First-principles data

Rh₂Bi₃I₂ (space group R3̄m)
functional: r²SCAN+D4
mass density: 9.14 g/cm3
DOS(EF): 0.64 per eV per atom

InGa₃Te₄ (space group P3)
functional: r²SCAN+rVV10
mass density: 5.24 g/cm3
E_hull (compound itself excluded from the hull): 25 meV atom⁻¹
atomization energy per atom: 3.12 eV atom⁻¹